Simulation summary

According to r²SCAN+rVV10, Rb2AsBr5 (space group No. 107) has a closest As–Br contact distance of 2.35 Å and a closest Rb–Br contact distance of 3.60 Å.